Simulation summary

When C8H28F6N2O4V2 [P-1, no. 2] is calculated with PET-OMat-S+D3(BJ) (machine-learned potential) (remark: without LO-TO splitting), the highest zone-center phonon frequency is 3192 cm⁻¹.
When Sn3InN [Pm-3m] is calculated with PET-OMAD-S (machine-learned potential) (remark: without LO-TO splitting), the highest zone-center phonon frequency is 109 cm⁻¹.
We ran MACE-MPA-0+D3(BJ) (machine-learned potential) on C4H5NO4Se [P-1, no. 2] (remark: without LO-TO splitting) and found that its highest zone-center phonon frequency is 3164 cm⁻¹.
We ran PET-OMat-S (machine-learned potential) on NbLiS2 [P-6m2, no. 187] (remark: without LO-TO splitting) and found that its highest zone-center phonon frequency is 377 cm⁻¹.